DFT results

| Crystal | Symmetry | Case | Functional | Remark | Result | lab value |
|---|---|---|---|---|---|---|
| ordered Cd0.125Hg0.375Zn0.5Se | P3m1, trigonal | on the lattice of CdHg3Zn4S8 | B1WC | - | calculated band gap 0.88 eV | - |
| HgSn4SeTe4 | R3m, rhombohedral | - | PBEsol | - | volume 29.2 Å³ per atom | - |
| alpha-SnS | Pnma | +1% uniaxial strain along [001] | r2SCAN | - | lowest optical phonon frequency at Γ (imaginary shown as negative) 38.36 1/cm; Tr(κ_L)/3 at 300 K 2.690 W/m·K; isotropic average of the lattice thermal conductivity tensor at 300 K in the absence of isotopic disorder 2.768 W/m·K | unstrained SnS (Pnma): thermal conductivity = 3.03 W/(m K) (single crystal, 298 K, lattice part, before Se alloying) |
| Sr2SeF2 | I4/mmm, tetragonal | - | r2SCAN | - | average electron effective mass 0.63 m_e | - |
| AgScSSe | Cm, monoclinic | -3% biaxial strain in the (010) plane, other dimensions held | PBEsol | - | lowest optical phonon frequency at Γ (imaginary shown as negative) 64.85 1/cm | - |
| LiNiRhSc | F-43m, cubic | - | HSE06 | - | bulk modulus K 111 GPa | - |
| ZnCdMgS3 | Imm2, orthorhombic | - | HSE06 | - | calculated band gap 3.07 eV | - |
| dihafnium selenide (Hf2Se) | P63/mmc, hexagonal | - | optB88-vdW | - | calculated band gap 0.00 eV | - |
| Cs2SrMnBr6 | Fm-3m | - | r2SCAN+rVV10 | - | E_form -2.13 eV per atom | - |
| ordered Mg0.5Zn0.5S | P-4m2, tetragonal | - | WC | doubtful: it includes the strain energy of another functional's geometry | E_form -1.13 eV per atom | - |
| ZnYAsO | R-3m, rhombohedral | - | MACE-MPA-0 (machine-learned potential) | without LO-TO splitting | ω_max(Γ) 399 1/cm | - |
| rhombohedral LN | R3c, rhombohedral | +2% biaxial strain in the (0001) plane, other dimensions held | BLYP | - | E_strain 5.942 meV/atom; avg. in-plane stress (+ = tension) 4.036 GPa | - |
| Mo4HfSe9Te | P3m1, trigonal | - | LDA | - | E_form -0.55 eV per atom | - |
| CsVF3 | Pm-3m | - | r2SCAN+D3(BJ) | - | volume 15.3 Å³ per atom | - |
| MoTiN | Pmn21, orthorhombic | - | PET-OMAD-S (machine-learned potential) | - | volume 11.7 Å³ per atom | - |
| NaAlS2 | R-3m | - | AM05 | doubtful: the cell is unstable against strain in DFT | elastic modulus C11 98.40 GPa; elastic modulus C12 27.51 GPa; elastic modulus C13 15.31 GPa; elastic modulus C33 174.0 GPa; elastic modulus C44 -22.97 GPa | - |
| MgCaSe2 | Cmcm, orthorhombic | - | revTPSS | - | calculated band gap 2.47 eV | - |
| ordered NaSn0.5Ge0.5I3 | R3, rhombohedral | - | PBEsol | - | volumetric mass density 4.461 g/cm3; ⟨d_NN⟩ 3.027 angstrom; length of lattice vector a 7.810 angstrom; length of lattice vector c 21.11 angstrom; avg. NN distance at the I site (4 neighbors) 3.127 angstrom | - |
| NiZrHfS4 | Cm, monoclinic | -1% biaxial strain in the (001) plane | r2SCAN | - | volume 18.9 Å³ per atom | - |
| InK3I4 | I4/mmm, tetragonal | +3% uniaxial strain along [100] | SevenNet-0 (machine-learned potential) | - | E_strain 2.799 meV/atom; uniaxial stress (tension positive) 0.610 GPa | - |
| CdRb2O2 | I4/mmm, tetragonal | - | PBEsol | - | volume 23.9 Å³ per atom | - |
| Ga2PdRh3 | P2/m, monoclinic | - | HSE06 | - | volume 13.8 Å³ per atom | - |
| TaTi2N3 | I4/mmm, tetragonal | - | PBEsol | - | E_form -1.68 eV per atom | - |
| CuAuRb2S2 | C2/m, monoclinic | - | SOGGA11 | - | E_form -0.63 eV per atom | - |